## (111)-oriented copper with 9.1 × 10¹⁴ chlorine atoms/cm² added to its bare surface, recoil ejection of Cu from the surface, one trajectory following a 7.485 eV push of Cu directly away from the surface along its normal, 9 Cu-Cu and 3 Cu-Cl bonds holding it, 1.60 Å beneath the uppermost atom, 0.66 nm² cell at 0 K
r2SCAN molecular dynamics results
potential energy change ΔV at 10.59 fs along the trajectory: 0.26 eV
potential energy change ΔV at 22.43 fs along the trajectory: 0.96 eV
potential energy change ΔV at 35.12 fs along the trajectory: 0.74 eV
potential energy change ΔV at 45.98 fs along the trajectory: 0.83 eV
potential energy change ΔV at 59.4 fs along the trajectory: 1.82 eV
potential energy change ΔV at 71.32 fs along the trajectory: 2.66 eV

## unpassivated a-Al2O3, one impact of a neutral 25 eV Ar atom, θi = 0°, aim point 0.1 Å off the centre of the largest gap between the top atoms, impact parameters 0.60 Å to O (1.6 Å below the top) and 1.78 Å to Al (1.7 Å below the top), T = 0 K, depth zero at the host's topmost atom and positive inward
r2SCAN molecular dynamics results
remark: the total energy wasn't well conserved; one trajectory, not a mean; a learned potential made the glass
potential energy change ΔV at 1.2 fs along the trajectory: -0.03 eV
potential energy change ΔV at 7.1 fs along the trajectory: 0.14 eV
potential energy change ΔV at 13.1 fs along the trajectory: 1.80 eV
potential energy change ΔV at 19.6 fs along the trajectory: 7.67 eV
potential energy change ΔV at 21.2 fs along the trajectory: 8.43 eV
potential energy change ΔV at 29.7 fs along the trajectory: 9.25 eV

## H-capped Si0.5Ge0.5(100)-(2×1) surface (one H per dimer atom) in which 4.9 H per nm² have been exchanged for Cl, recoil ejection of GeCl from the surface, collective outward surface-normal recoil of 7.038 eV on GeCl, 2 Ge-Ge and 1 Ge-Si substrate bonds, Ge 2.06 Å below the highest atom, 1.22 nm² cell, 0 K, one trajectory
r2SCAN molecular dynamics results
potential energy change ΔV at 16.19 fs along the trajectory: 0.90 eV
potential energy change ΔV at 31.59 fs along the trajectory: 2.37 eV
potential energy change ΔV at 51.39 fs along the trajectory: 3.57 eV
potential energy change ΔV at 75.59 fs along the trajectory: 4.17 eV
potential energy change ΔV at 101.99 fs along the trajectory: 4.44 eV
potential energy change ΔV at 134.99 fs along the trajectory: 4.99 eV

## a-SiO2 with 1.4 free OH/nm², one impact of a neutral 25 eV Xe atom, perpendicular impact on a slab at 0 K, lateral offsets of 0.34 Å from O lying 0.6 Å below the uppermost host atom and 1.46 Å from Si lying 1.2 Å below it, depth negative above that atom
r2SCAN molecular dynamics results
remark: the total energy wasn't well conserved; one trajectory, not a mean; a learned potential made the glass
potential energy change ΔV at 64.3 fs along the trajectory: 11.00 eV
potential energy change ΔV at 85.3 fs along the trajectory: 14.58 eV
potential energy change ΔV at 176.8 fs along the trajectory: 11.45 eV
potential energy change ΔV at 295.3 fs along the trajectory: 9.94 eV
potential energy change ΔV at 416.8 fs along the trajectory: 6.56 eV
potential energy change ΔV at 578.8 fs along the trajectory: 4.57 eV

## rearranged form of amorphous HfO2 with F, then modified (added HF: 1.7 per nm²), recoil ejection of HfF from the surface, one trajectory at 0 K in a 1.19 nm² cell, HfF recoiling as a unit along the outward normal with 12.23 eV, having 4 Hf-F and 1 Hf-O bonds to the surface and its Hf 1.84 Å under the highest atom
r2SCAN molecular dynamics results
remark: may be off, as the trajectory didn't conserve energy well; a learned potential made the glass
potential energy change ΔV at 16.3 fs along the trajectory: 1.77 eV
potential energy change ΔV at 32.8 fs along the trajectory: 3.97 eV
potential energy change ΔV at 56.8 fs along the trajectory: 4.65 eV
potential energy change ΔV at 92.8 fs along the trajectory: 5.05 eV
potential energy change ΔV at 127.3 fs along the trajectory: 6.63 eV
potential energy change ΔV at 157.3 fs along the trajectory: 5.84 eV

## rearranged amorphous Si3N4 with NH2 and NH groups, one impact of a neutral 25 eV H atom, perpendicular impact on a slab at 0 K, lateral offsets of 1.12 Å from N lying 4.2 Å below the uppermost host atom and 0.41 Å from Si lying 5.2 Å below it, depth negative above that atom
r2SCAN molecular dynamics results
remark: one trajectory, not a mean; a learned potential made the glass
potential energy change ΔV at 33.6 fs along the trajectory: 1.82 eV
potential energy change ΔV at 74 fs along the trajectory: 1.28 eV

## hydrogen-terminated silicon (100) in the 2×1 reconstruction (one H at each end of every dimer), one impact of a neutral 5 eV H atom, perpendicular incidence, path 1.92 Å from one Si lying 1.2 Å below the top and 0.14 Å from a second Si lying 2.5 Å below the top, slab temperature 0 K, depths referenced to the highest host atom, positive downward
r2SCAN molecular dynamics results
remark: one trajectory, not a mean
potential energy change ΔV at 76.6 fs along the trajectory: 0.50 eV

## GaN(0001) with 75% of a monolayer of F, counted per top Ga atom, recoil ejection of Ga from the surface, kick along the outward normal to Ga, 3 Ga-N and 2 Ga-F bonds to the surface, 1.78 Å below the highest atom, 1.05 nm² cell at 0 K, one trajectory at 15.05 eV recoil
r2SCAN molecular dynamics results
potential energy change ΔV at 71.83 fs along the trajectory: 7.78 eV
potential energy change ΔV at 82.99 fs along the trajectory: 8.48 eV
potential energy change ΔV at 97.5 fs along the trajectory: 8.49 eV
potential energy change ΔV at 113.29 fs along the trajectory: 9.15 eV
potential energy change ΔV at 126.86 fs along the trajectory: 9.31 eV

## free monolayer of h-BN, one impact of a neutral 25 eV Ne atom, incident along the normal, aimed at a point 0.1 Å from the highest B atom, on a line that passes 0.10 Å from B at the top and 1.38 Å from N at the top, slab at 0 K, depths below the host's highest atom, negative above it
r2SCAN molecular dynamics results
remark: one trajectory, not a mean
potential energy change ΔV at 49.7 fs along the trajectory: 14.13 eV
potential energy change ΔV at 89.8 fs along the trajectory: 12.94 eV
potential energy change ΔV at 172.7 fs along the trajectory: 9.77 eV

## initially bare Al(110), then modified (added Cl: 2.2 per nm²), recoil ejection of Cl from the surface, kick along the outward normal to the Cl atom, which has 1 Cl-Al bond to the surface and is outermost, 0.90 nm² cell at 0 K, one trajectory after a recoil of 5.266 eV
r2SCAN molecular dynamics results
potential energy change ΔV at 9.96 fs along the trajectory: 0.79 eV
potential energy change ΔV at 21.62 fs along the trajectory: 1.75 eV
potential energy change ΔV at 35.15 fs along the trajectory: 2.51 eV
potential energy change ΔV at 48.12 fs along the trajectory: 3.03 eV
potential energy change ΔV at 65.86 fs along the trajectory: 3.56 eV
potential energy change ΔV at 82.27 fs along the trajectory: 3.87 eV

## rearranged form of bare β-Ga2O3(010), then modified (O replaced by 2 F: 0.7 per nm²), recoil ejection of GaF from the surface, 16.23 eV outward normal kick, whole GaF moiety with shared ligands, anchored by 3 Ga-O and 1 F-Ga bonds, Ga 0.53 Å below the highest atom, 1.37 nm² cell, 0 K, 1 trajectory
r2SCAN molecular dynamics results
potential energy change ΔV at 87.95 fs along the trajectory: 9.91 eV
potential energy change ΔV at 106.66 fs along the trajectory: 9.95 eV
potential energy change ΔV at 123.94 fs along the trajectory: 9.68 eV

## initially bare MgO(100), then modified (O replaced by 2 F: 2.8 per nm²), recoil ejection of MgF from the surface, kick along the outward normal to the group MgF as a whole with ligands that it shared with its neighbours, which has 3 Mg-F and 1 F-Mg bonds to the surface and whose Mg is outermost, 1.41 nm² cell at 0 K, one trajectory after a recoil of 15.66 eV
r2SCAN molecular dynamics results
potential energy change ΔV at 55.77 fs along the trajectory: 7.68 eV
potential energy change ΔV at 68.11 fs along the trajectory: 9.21 eV
potential energy change ΔV at 83.94 fs along the trajectory: 10.49 eV
potential energy change ΔV at 100.04 fs along the trajectory: 10.17 eV

## GaAs(100)-(2×2), ending in As-S pairs, recoil ejection of S from the surface, kick along the outward normal to the S atom, which has 2 S-Ga and 1 S-As bonds to the surface and lies 0.35 Å below the highest atom, 1.28 nm² cell at 0 K, one trajectory after a recoil of 7.263 eV
r2SCAN molecular dynamics results
potential energy change ΔV at 8.2 fs along the trajectory: 0.59 eV
potential energy change ΔV at 17.11 fs along the trajectory: 1.99 eV
potential energy change ΔV at 25.59 fs along the trajectory: 3.34 eV
potential energy change ΔV at 37.97 fs along the trajectory: 4.70 eV
potential energy change ΔV at 53.56 fs along the trajectory: 5.32 eV
potential energy change ΔV at 71.24 fs along the trajectory: 5.53 eV

## (100)-oriented molybdenum with 5.1 × 10¹⁴ fluorine atoms/cm² added to its bare surface, recoil ejection of F from the surface, 6.045 eV F recoil perpendicular to and away from the surface, outermost site, 2 F–Mo surface bonds, cell area 0.79 nm², 0 K, one run
r2SCAN molecular dynamics results
remark: the fragment may still share charge with the slab where its flight was stopped
potential energy change ΔV at 7.06 fs along the trajectory: 0.94 eV
potential energy change ΔV at 15.05 fs along the trajectory: 2.33 eV
potential energy change ΔV at 22.84 fs along the trajectory: 3.28 eV
potential energy change ΔV at 33.9 fs along the trajectory: 4.07 eV
potential energy change ΔV at 46.8 fs along the trajectory: 4.46 eV

## MoS2 monolayer, one impact of a neutral 25 eV F atom, projectile launched perpendicular to the surface, aimed to miss one top-layer sulfur atom by 1.44 Å and another by 1.89 Å, 0 K target, depths taken from the highest host atom, negative above it
r2SCAN molecular dynamics results
remark: one trajectory, not a mean
potential energy change ΔV at 281.6 fs along the trajectory: 4.09 eV